Computed values

monoclinic Ga₂TeSe [Cm, no. 8], 2D sheet, 2 layers / r²SCAN+D3(BJ) (remark: doubtful) / E_vac − E_CBM 4.2 eV
orthorhombic Mo₂Re [Fmmm, no. 69], (100) surface, 6.2 Å film / DFT (LDA) / electronic DOS in a window of about ±0.2 eV centered on the Fermi energy 0.622 states/eV per atom